PBE0-D3(BJ)/SMD//B3LYP-D4 predicts that the aqueous cleavage of the Si-Si bond of SiF3-SiH2CH3 (a cluster model of carbon-doped silicon) by water (3 further explicit waters, in pure water, an alternative to the lowest path found, associative path) (remark: this method missed its lab check; a structure keeps a stray imaginary mode) has a Gibbs free energy barrier at 25 °C (largest rise from the reactants or any preceding minimum) of 128.0 kJ/mol.